Computed values

According to DFT (r2SCAN), a Si dangling bond (backed by three Si) near the interface of SiO2 on Si(001) (model 3) (0.8 Å into the Si from interface 2, total charge +1, reaction: Si-H + H on an anion → bare Si + H2) (remark: one path at one site in one model; the H2 is bound to the site; the same calculation in HSE06 missed its lab check) has an energy of the transition state relative to the neutral dangling bond alone, H2 in the gas and a hole at the valence edge of Si of 0.62 eV and an energy of the final state relative to the neutral dangling bond alone, H2 in the gas and a hole at the valence edge of Si of 0.42 eV.